Calculated properties

We ran HSEsol on the SrCuGe (110) surface (space group I4$_{1}$md, tetragonal) (film thickness 7.6 Å) (remark: doubtful: it includes the strain energy of another functional's geometry) and found that its surface energy is 0.9 J/m².
We ran PBEsol on a (100)-oriented slab of Ru$_{5}$Rh (~12 Å thick ({10-11} of the parent hexagonal lattice), outermost Ru replaced by Ni) and found that its mean nearest-neighbour (NN) spacing is 2.553 Å, its separation of the outermost nuclei along the surface normal is 10.23 Å and its nearest-neighbour distance from a substitution site to the rest of the slab is 2.484 Å.
When the (110) surface of Sc4GeTe4 (space group C2/m) (7.6 Å film) is calculated with HSE06, the theoretical E$_{g}$ is 1.1 eV.
We ran r²SCAN+D3(BJ) on a neutral $\mathrm{Vac_{S}}$ center (site 1 of 2) in Pt$_{3}$S$_{2}$Se$_{2}$Te$_{2}$ (space group P3m1, trigonal) (36 atoms per supercell, pure elements as reference) and found that its defect formation energy is 1.7 eV.